Calculated properties

| crystal | space group | system | method | workfunction [eV] |
|---|---|---|---|---|
| Sc4CaO6 | #12 | (10-1) surface | DFT-r2SCAN | 2.2 |
| Fe3C | P6322 | (11-21) surface | DFT-r2SCAN | 4.8 |
| Sn3Ti2 | #64 | (101) surface | DFT-r2SCAN | 4.3 |
| V3N2 | #167 | (01-12) surface | DFT-r2SCAN | 3.4 |
| FeCuAl | P4/nmm | (102) surface | DFT-r2SCAN | 4.4 |
| SnGaCo2 | #225 | (331) surface | DFT-r2SCAN | 4.5 |
| Ga3Pt8Nd3 | #12 | (100) surface | DFT-r2SCAN | 3.4 |
| NiTi2 | #139 | (102) surface, no spin | DFT-r2SCAN | 3.7 |